Compound & Space group & Method & d_NN(Ta–Te) [Å] & d_NN(Tl–Te) [Å] & d_NN(Rb–Te) [Å] \\
\hline
RbTl2TaTe4 & I222 & r2SCAN+rVV10 & 2.61 & 3.19 & 3.87 \\